Q: What does r2SCAN+rVV10 give for the reaction O-H* + O-Hf(NEtMe)3* → (O)2Hf(NEtMe)2* + HNEtMe (later ligand exchange; following O-H* + Hf(NEtMe)4 → O-Hf(NEtMe)3* + HNEtMe; the grafted Hf is bonded to one O of the surface) on amorphous SiO2 surface with an OH density of 4.1 nm⁻² (periodic surface cell, 1.45 nm²) (remark: this method missed its lab check on barriers; may be largely strain; one patch of a glass that a learned potential made)?
A: The activation barrier is 0.16 eV, the reverse barrier (from the adsorbed products) is 0.83 eV and the overall barrier (largest rise from any state to a later one, desorption included) is 0.62 eV.

Task: estimate the RPBE//r2SCAN+rVV10 result for the reaction B2H6(g) → BH3* + BH3(g) (dissociative adsorption) at the two atoms of one dimer (bare Si and bare Si) on otherwise Cl-covered Si(001)-2×1 (2.36 nm² cell) (remark: r2SCAN+rVV10 missed its lab check on barriers; the saddle covers only part of the step).
Answer: activation barrier (from the adsorbed state) 0.27 eV, transition-state energy (relative to the separated reactants) 0.35 eV and overall barrier (largest rise from any state to a later one, desorption included) 0.35 eV